Calculated properties

| compound | system | functional | remark | absolute IR intensity A per cell (E-field perpendicular to the surface) [km/mol] |
|---|---|---|---|---|
| α-cristobalite SiO2(101) with 4.9 single silanols per nm² | band of the Si-O stretch of OH bonded to Hf and Si (one mode per cell) at the reacting site after the step O-HfCl3* + iPrOH → O-HfCl2(OiPr)* + HCl (earlier: HfCl4 binds at O-H and loses Cl as HCl), 1.6 nm² cell | DFT-PBEsol | not checked against measurements; another conformer than in r2SCAN+rVV10; the product may have lower forms | 51 |